1. gas-phase dissociation Co(CO)2(NO)(OH2)⁻ (in loosely held pieces) → Co(CO)(NO)(OH2)⁻ (as loosely held pieces) + CO: ωB97M-V//ωB97X-D3(BJ) (remark: not checked against measurements; spin-contaminated) ΔE_diss(0 K) 1.26 eV